Crystal & Case & Functional & Remark & Result \\
\hline
a-GaZnO (Ga:Zn = 1:2) & Zn atom (bonded to 4 O at 1.93 to 2.00 Å), defect-free, quenched sample 5 & r²SCAN with semicore states & such values missed their lab check; a learned potential made the glass & nuclear quadrupole coupling constant C_Q of ⁶⁷Zn -11.6 MHz \\
a-InZnO (In:Zn = 1:3) & Zn atom (bonded to 4 O; 2.37 Å from the defect) (the lower in coupling of 2 such) at interstitial H (charge -1; as H on metal; nearest metals Zn at 1.6 Å, Zn at 2.4 Å, Zn at 2.4 Å, Zn at 2.7 Å and Zn at 3.2 Å) & HSE06 on r²SCAN geometries & such values missed their lab check; a learned potential made the glass; usually not the lowest form at this charge; includes a lasting rearrangement of the glass & nuclear quadrupole coupling constant C_Q of ⁶⁷Zn -19.1 MHz \\
amorphous In-Zn oxide (In:Zn = 5:1) & Zn atom (bonded to 4 O; 3.38 Å from the defect) at interstitial H (charge -1; as H on metal; nearest metals In at 1.7 Å, In at 1.8 Å, In at 2.7 Å, Zn at 3.4 Å and Zn at 3.6 Å) & r2SCAN & such values missed their lab check; a learned potential made the glass; usually not the lowest form at this charge & nuclear quadrupole coupling constant C_Q of ⁶⁷Zn 17.8 MHz; asymmetry parameter of the nuclear quadrupole interaction 0.47 \\
a-GaZnO (Ga:Zn = 1:1) & Zn atom (bonded to 5 O at 1.95 to 2.33 Å), defect-free, quenched sample 6 & r²SCAN with semicore states & such values missed their lab check; a learned potential made the glass & nuclear quadrupole coupling constant C_Q of ⁶⁷Zn 17.1 MHz \\
a-InZnO (In:Zn = 2:1) & Zn atom (bonded to 4 O at 1.92 to 1.99 Å), defect-free, quenched sample 4 & LAK on r²SCAN geometries & such values missed their lab check; a learned potential made the glass & nuclear quadrupole coupling constant C_Q of ⁶⁷Zn -8.4 MHz \\
amorphous mixed oxide of indium, gallium and zinc in the atomic proportions 2:1:3 & Zn atom (bonded to 3 O; to 4 O without the defect; 2.73 Å from the defect) at interstitial H (charge -1; as a hydroxyl; nearest metals Zn at 2.5 Å, In at 2.7 Å, Zn at 2.7 Å, Zn at 2.8 Å and In at 3.1 Å) & LAK on r²SCAN geometries & such values missed their lab check; a learned potential made the glass; metals trap two of the electrons, and in HSE06 such forms are almost never as stable as charge +1; includes a lasting rearrangement of the glass & nuclear quadrupole coupling constant C_Q of ⁶⁷Zn 51.2 MHz \\
amorphous mixed oxide of indium, gallium and zinc in the atomic proportions 1:1:2 & Zn atom (bonded to 4 O; 3.76 Å from the defect) at interstitial H (charge -1; as H on metal; nearest metals Zn at 1.6 Å, In at 1.9 Å, Ga at 2.5 Å, Ga at 3.0 Å and Ga at 3.4 Å) & HSE06 on r²SCAN geometries & such values missed their lab check; a learned potential made the glass; usually not the lowest form at this charge; includes a lasting rearrangement of the glass & nuclear quadrupole coupling constant C_Q of ⁶⁷Zn -28.4 MHz \\
a-InZnO (In:Zn = 1:1) & Zn atom (bonded to 4 O; 3.48 Å from the defect) at an O vacancy holding one H (charge -1; as H on metal; the missing O was bonded to 1 In and 2 Zn; nearest metals Zn at 1.7 Å, In at 1.9 Å, Zn at 2.0 Å, Zn at 3.1 Å and Zn at 3.4 Å) & r2SCAN & such values missed their lab check; a learned potential made the glass; it may ionize in a larger cell; metals trap two of the electrons, and in HSE06 such forms are almost never as stable as charge +1 & nuclear quadrupole coupling constant C_Q of ⁶⁷Zn 34.5 MHz; asymmetry parameter of the nuclear quadrupole interaction 0.54 \\